Computed values

At the hybrid DFT (HSE06) level, ordered Lu2Zr0.5Ti1.5O7 (space group R-3m) shows an E_onset (α = 10 μm⁻¹) of 4.722 eV, a reflectance at 589 nm of 14.11 %, a RI at 589 nm of 2.203, an optical extinction coefficient at a wavelength of 589 nm of 0.000, a RI at 193 nm of 2.132 and an optical extinction coefficient at a wavelength of 193 nm of 0.822.
According to hybrid DFT (HSE06), Ge2 Ni3 Si1 Ti3(10-10) (space group P-62m) (10.7 Å film) has a DOS near EF (about ±0.2 eV) of 0.416 states/eV per atom.
At the DFT (r2SCAN) level, a neutral As vacancy in Ba2GaAsO (space group P-1) (30-atom cell) shows a max. displacement of host atoms of 0.138 Å.
According to DFT-PBEsol, Cs2HgBr (space group Cmcm) has a DOS near EF (about ±0.2 eV) of 0.477 states/eV per atom, a Voigt–Reuss–Hill shear modulus of 3.66 GPa, a Young's modulus E in the Hill approximation of 9.52 GPa, a Poisson's ratio (Hill) of 0.300, a polycrystalline longitudinal sound velocity of 1.656 km s⁻¹ and an isotropic aggregate VS of 0.885 km s⁻¹.
At the DFT (r2SCAN) level, Al4 Ni5 Sc1 (space group P4/mmm) shows a DOS near EF (about ±0.4 eV) of 0.473 states/eV per atom.
At the HISS level, La2 Mg1 Y1(110) (space group P4mm) (10.4 Å film) shows a calculated VBM–CBM gap of 0.00 eV.
According to hybrid DFT (HSE06), a substitutional Pd impurity at the Rh site (PdRh) (site 2 of 3) in Ag1 As3 La2 Rh4 (space group C222) (1 in 12) has a substitutional energy of 0.53 eV.
According to HSE03, Hf1 N4 Sc4(10-11) (space group R-3m) (11.0 Å film) has a work function φ of 3.44 eV.